Compound, Symmetry, Functional, Remark, E_form [eV/atom]
HfSSe₇V₃, "Cm, monoclinic", r²SCAN+rVV10, -, -1.03
AuCa₂N, "Cmcm, orthorhombic", r2SCAN, -, -0.94
Ca₃N₆W₂, "I4/mmm, tetragonal", PET-MAD-S 1.6 (machine-learned potential), -, -1.14
Hf₂N, "P4₂/mnm, tetragonal", PBEsol, -, -1.34
HfSe₆SnTa, "P3m1, trigonal", r²SCAN+D3(BJ), -, -0.94
Ga₂SSb₂Se₅, "Cm, monoclinic", r²SCAN+D3(BJ), -, -0.41
CaO₆Pb₂Ti, "F4̄3m, cubic", SevenNet-l3i5 (machine-learned potential), -, -1.89
CuPt₂Si, "Fmmm, orthorhombic", PET-OMat-S (machine-learned potential), -, -0.41
C₂CuF₆O₆S₂, "P1̄, triclinic", r²SCAN+D3(BJ), -, -1.45
NaZnBi, P4/nmm, r2SCAN, -, -0.28
KSbSr, "P4/nmm, tetragonal", PET-OMAD-S+D3(BJ) (machine-learned potential), -, -0.75
MnCoAl2, P4/mmm, SevenNet-l3i5 (machine-learned potential), -, -0.46
Cl₄PbRb₂, "C2/m, monoclinic", r2SCAN, -, -1.86
Ga₂MgSrZn₂, "P3̄m1, trigonal", LDA, doubtful: it includes the strain energy of another functional's geometry, -0.32
Ba₂InIrO₆, "C2/m, monoclinic", MACE-MPA-0 (machine-learned potential), -, -1.94
Li₂MnSiTe₄, "I4̄2m, tetragonal", PET-OMat-S (machine-learned potential), -, -0.44
spinel MgNi₂O₄, -, OFR2, doubtful: it includes the strain energy of another functional's geometry, -1.48
TiMo2Ni, R-3m, RPA@r²SCAN, -, 0.27
C₄₂F₂₈, "P1̄, triclinic", SOGGA, doubtful: it includes the strain energy of another functional's geometry, -0.62
EuSrTi2O6, I-42m, PBEsol, -, -3.31
CaO₆SeTi, "P3̄1c, trigonal", r2SCAN, -, -2.25
CoIr₂W, "P4/mmm, tetragonal", r2SCAN, -, -0.13
IrSbTe, "P2₁/c, monoclinic", r2SCAN, -, -0.50
NaO₄Ti₂, "Fd3̄m, cubic", PBEsol, -, -2.83